Calculated properties

## a-InGaZnO$_4$ at a low density of 5.24 g/cm³, O atom (bonded to 1 In, 1 Ga and 2 Zn; 2.42 Å from the defect) at an O vacancy holding one H (charge -1; as H on metal; the missing O was bonded to 2 Ga and 1 Zn; nearest metals Ga at 1.8 Å, Zn at 2.0 Å, Ga at 2.8 Å, Zn at 3.1 Å and Zn at 3.6 Å)
r²SCAN results
remark: such values missed their lab check; a learned potential made the glass; it may ionize in a larger cell; metals trap two of the electrons, and in HSE06 such forms are almost never as stable as charge +1; the sign means little, as η is near 1
¹⁷O quadrupole coupling constant (C_Q): -1.51 MHz
η$_Q$: 0.90